Simulation summary

Formula & Symmetry & System & Functional & Remark & Result & measured \\
\hline
LaNi2Rh3 & P6/mmm & - & r²SCAN & - & bulk modulus B 176 GPa & - \\
(10-17) Ca2Al3Si surface & R-3m & - & r²SCAN & - & vacuum work function 3.2 eV & - \\
Zr2Zn3Ga & R-3m & - & r²SCAN & - & mean atomic volume 17 Å³ per atom & - \\
matlockite PbClF & - & - & r2SCAN+rVV10 & - & density 7.24 g/cm³; decomposition energy (negative if stable) -47 meV per atom; energy of cohesion 3.86 eV atom⁻¹ & density 7.05 g/cm³ (tetragonal, 298 K) \\
CrSi & P213 & - & r²SCAN & the magnetic order is undecided & total magnetic moment per atom 0.3 μ_B/atom & - \\
TiSn4O10 & P-1 & - & r²SCAN & - & density 6.42 g/cm³; decomposition energy (negative if stable) 21 meV per atom; energy of cohesion 5.18 eV atom⁻¹ & - \\
Hf5N2 & C2/c & - & r2SCAN+rVV10 & - & density 13.37 g/cm³; decomposition energy (negative if stable) 23 meV per atom; energy of cohesion 7.35 eV atom⁻¹; total density of states (TDOS) at E_F 0.55 per eV per atom & - \\
ThPdAl & P-62m & - & r²SCAN & - & mean atomic volume 21 Å³ per atom & - \\
Au5Ga2 & Pnma & - & r²SCAN & - & density 14.49 g/cm³; decomposition energy (negative if stable) 20 meV per atom; energy of cohesion 3.34 eV atom⁻¹; total density of states (TDOS) at E_F 0.28 per eV per atom & - \\
CdIn2Se4 & I-42m & (114) surface & r2SCAN+rVV10 & - & surface energy 0.6 J m-2 & - \\
CaCu3Ru4O12 & Im-3 & (110) surface & GGA-PBEsol & - & surface energy 1.5 J m-2 & - \\
Sb2Si3O9 & P63/m & scheme: MBD-FI, parts: layers & HSE06+MBD-FI (on r2SCAN+D4's structures) & - & E_exf (HSE06+MBD-FI) 35.5 meV/Å^2 & - \\
(111) SrAg9Zn2 surface & I41/amd & - & r²SCAN & - & surface energy 1.0 J m-2 & - \\
ordered Hg0.8Cd0.2S & I-4m2 & - & r2SCAN+rVV10 & - & total magnetic moment per atom 0.0 μ_B/atom & - \\
(210) MnCoAs surface & Pnma & - & r²SCAN & - & r²SCAN ΔE_ads(F) -1.144 eV & - \\
ordered Zr0.75Ti0.25GeO3 & Pm & - & r²SCAN & - & heat of formation -2.5 eV atom⁻¹ & - \\
LiCaNi2Ge2 & P-3m1 & - & r²SCAN & - & heat of formation -0.5 eV atom⁻¹ & - \\
Sc2Hf3N4 & C2/m & - & r²SCAN & - & density 9.82 g/cm³; decomposition energy (negative if stable) 77 meV per atom; energy of cohesion 7.00 eV atom⁻¹; total density of states (TDOS) at E_F 0.33 per eV per atom & - \\
C15 TaBe2 & - & - & r²SCAN & - & bulk modulus B 174 GPa & - \\
Pd3Sb2S2 & C2/m & - & r²SCAN & - & heat of formation -0.4 eV atom⁻¹ & - \\
ordered AgGa0.5Al0.5O2 & P-3m1 & temperature: 300, carriers: holes, doping: 19 & r²SCAN & - & p-type power factor anisotropy at 300 K (AMSET, best-axis peak over worst-axis value at the same doping) 2.1; p-type zT_max at 300 K for an assumed κ_lat 1.04; valence-band deformation potential 3.7 eV; high-frequency dielectric constant ε_∞ used in the AMSET calculation 5.4; static dielectric constant used in AMSET 10.3; effective polar phonon energy 60 meV & - \\
(121) HfCd7Sb16 surface & I222 & - & r2SCAN+rVV10 & - & surface energy 0.5 J m-2 & - \\
Bi3Al5O12 & Ia-3d & - & r²SCAN & - & density 6.86 g/cm³; decomposition energy (negative if stable) 59 meV per atom; energy of cohesion 5.46 eV atom⁻¹ & - \\
chalcopyrite ZnGeP2 & I-42d & (100) surface & r²SCAN & - & surface energy 1.0 J m-2 & - \\